Q: What does r2SCAN give for Mo$_{2}$As$_{3}$ (C2/m) (-1.6% biaxial strain in the (001) plane)?
A: The mean atomic volume is 17.0 Å^3/atom.

Q: What does PBEsol give for HfTiW2Si4 (Pmmm)?
A: The mean atomic volume is 14.8 Å^3/atom.